Calculated properties

According to r2SCAN+rVV10//rev-vdW-DF2, Hf(HN(CH3)2)(N(CH3)2)(NH2)Cp adsorbed on Hf/N-terminated HfN(100) (remark: the same calculation in rev-vdW-DF2 missed its lab check; some starts fell apart, so it may be short-lived) has a formation energy (reference phases: Hf(s), CH4(g), NH3(g), H2(g)) of 4.64 eV.